Q: What does DFT-r2SCAN give for a Zn atom (bonded to 5 O at 1.92 to 2.24 Å) in amorphous InGaZnO4 cooled from the melt at 270 K/ps (quenched structure 3, no defects) (remark: such values missed their lab check; a learned potential made the glass)?
A: The C_Q(⁶⁷Zn) is -25.9 MHz and the EFG tensor asymmetry is 0.37.